Formula, Case, Functional, Volume [Å³/atom]
stannite-type Cu2ZnGeTe4, NSP calculation, r2SCAN+rVV10, 26.8